Crystal, Space group, Method, Resistivity times mean free path along worst axis [×10⁻¹⁶ Ω m²]
LaAu4In2, I4/mmm, r2SCAN meta-GGA, 21.3
NbRh2Cu, "P4/mmm, #123", r2SCAN meta-GGA, 24.6
LaMgZn17, "R3m, #160", r2SCAN meta-GGA, 25.8
Ca3ZnAl3, "C2/m, #12", r2SCAN meta-GGA, 35.3